Simulation summary

rev-vdW-DF2 predicts that the reaction Ni(CH2CHCH2)* + H* → Ni* + CH3CHCH2* on Ni(111) (remark: this method puts whole depositions too far uphill) has a ΔE_rxn (species adsorbed separately) of 0.36 eV.
r²SCAN gives an O atom (bonded to 4 Zn; 2.78 Å from the defect) at interstitial H (charge -1; as H on metal; nearest metals Zn at 1.6 Å, In at 1.9 Å, Zn at 2.1 Å, Zn at 2.6 Å and Zn at 3.2 Å) in amorphous In-Zn-O with In:Zn = 1:2 (remark: such values missed their lab check; a learned potential made the glass; usually not the lowest form at this charge) an electric quadrupole coupling constant C_Q of the O-17 nucleus of 1.86 MHz and an EFG tensor asymmetry of 0.73.
r²SCAN+rVV10 predicts that SiF₄ on hydroxylated wurtzite-phase ZnO(0001) carrying 5.6 μ-OH groups per nm² (molecular adsorption, coverage 0.92 nm⁻²) (remark: the slab has an unscreened polarization field; a bond of the surface opens) has a min. d(Si–O), adsorbate Si to surface O of 1.70 angstrom and a largest-magnitude change in Si-F bond length on adsorption (signed) of 0.126 angstrom.
r²SCAN predicts that Mg at the [11̄0]-tilt Σ3 (112) coherent twin boundary in body-centered cubic W (1.36 solute atoms/nm²) (remark: this method missed its lab check) has a segregation energy at the most stable site, relative to the most stable site in bulk W (negative = bound) of -0.12 eV.